compound & space group & system & theory & result & experiment \\
\hline
low-pressure Mg$_3$BN$_3$ & - & - & r2SCAN & density 2.41 g/cm³; energy above competing phases 16 meV/atom; cohesive energy 4.71 eV/atom & density 2.4 g/cm³ (hexagonal, Mg3BN3(I), low-pressure phase, calculated from lattice parameters) \\
Zr8N7 & Fm-3m & - & r2SCAN & density 7.11 g/cm³; energy above competing phases 12 meV/atom; cohesive energy 7.10 eV/atom; states at Fermi level 0.44 per eV per atom & - \\
Nd$_5$NSe$_4$ & C2/m, #12 & - & r2SCAN & density 7.06 g/cm³; energy above competing phases 33 meV/atom; states at Fermi level 0.34 per eV per atom & - \\
PbBe$_3$ScAlO$_7$ & Cmc2$_1$, #36 & - & r2SCAN & density 5.40 g/cm³; cohesive energy 6.12 eV/atom & - \\
KLiBa$_2$B$_{12}$Se$_2$ & Imm2, #44 & - & r2SCAN & density 3.99 g/cm³; energy above competing phases 47 meV/atom; cohesive energy 5.42 eV/atom; states at Fermi level 0.03 per eV per atom & - \\
Pr$_2$Pd$_2$O$_7$ & Fd$\bar{3}$m, #227 & - & r2SCAN & density 7.07 g/cm³; energy above competing phases -31 meV/atom & - \\
Dy$_7$O$_9$F$_3$ & R3, #146 & - & r2SCAN & density 8.27 g/cm³; energy above competing phases 42 meV/atom & - \\
ZnAl2SnAs4 & I-4 & - & r2SCAN+rVV10 & density 4.69 g/cm³; energy above competing phases 4 meV/atom; cohesive energy 3.53 eV/atom & - \\
Hf$_8$O$_{15}$F$_2$ & P$\bar{1}$, #2 & - & r2SCAN & density 9.87 g/cm³; energy above competing phases 14 meV/atom; cohesive energy 7.63 eV/atom & - \\
MoTeF$_{10}$ & P2$_1$, #4 & - & r2SCAN+rVV10 & density 3.94 g/cm³; energy above competing phases 17 meV/atom; cohesive energy 3.96 eV/atom & - \\
Ag$_2$CdSiSeS$_3$ & Cm, #8 & - & r2SCAN & density 4.79 g/cm³; energy above competing phases 25 meV/atom; cohesive energy 3.39 eV/atom & - \\
YHfOs$_4$ & P6$_3$mc, #186 & no spin & r2SCAN & density 16.57 g/cm³; cohesive energy 7.51 eV/atom; states at Fermi level 0.851 per eV per atom & - \\
La17Cu6CmO36 & C2/m & - & r2SCAN+U & density 6.66 g/cm³; energy above competing phases 15 meV/atom & - \\
TiNb$_2$WMoTc$_2$ & Pnma, #62 & - & r2SCAN & density 10.60 g/cm³; energy above competing phases -11 meV/atom; cohesive energy 6.59 eV/atom; states at Fermi level 0.32 per eV per atom & - \\
CuInZrSe$_3$ & Cmcm, #63 & - & r2SCAN+rVV10 & density 6.16 g/cm³; energy above competing phases 40 meV/atom; cohesive energy 4.44 eV/atom & - \\
Hf$_2$Ta$_2$C$_3$As & P6$_3$/mmc, #194 & - & PBEsol & density 13.24 g/cm³; energy above competing phases 45 meV/atom; states at Fermi level 0.50 per eV per atom & - \\
KAg3GaTa3O12 & P21/m & - & r2SCAN & density 8.27 g/cm³; energy above competing phases 79 meV/atom; cohesive energy 5.58 eV/atom; states at Fermi level 0.22 per eV per atom & - \\
Fe$_4$BSb$_2$ & I4/mcm, #140 & - & r2SCAN & density 7.88 g/cm³; energy above competing phases 132 meV/atom; cohesive energy 4.25 eV/atom; states at Fermi level 0.58 per eV per atom & - \\
YTiGe & P4/nmm, #129 & - & PBEsol & density 5.70 g/cm³; energy above competing phases -13 meV/atom; states at Fermi level 0.99 per eV per atom & - \\
LiSr$_2$Nd$_6$Al$_3$O$_{16}$ & P4/mmm, #123 & - & r2SCAN & density 6.69 g/cm³; energy above competing phases 31 meV/atom & - \\
Fe$_2$RuRh & Fm$\bar{3}$m, #225 & - & r2SCAN & density 9.77 g/cm³; energy above competing phases 55 meV/atom; cohesive energy 5.35 eV/atom; states at Fermi level 0.34 per eV per atom & - \\
PmScO$_3$ & Pnma, #62 & - & r2SCAN & density 6.18 g/cm³; energy above competing phases -34 meV/atom & - \\
double perovskite Sr$_2$CeIrO$_6$ & - & - & r2SCAN+U & density 7.10 g/cm³; energy above competing phases 19 meV/atom; states at Fermi level 0.13 per eV per atom & - \\
In3Ga2As5 & R3m & - & r2SCAN+rVV10 & density 5.50 g/cm³; energy above competing phases 30 meV/atom; cohesive energy 3.28 eV/atom & - \\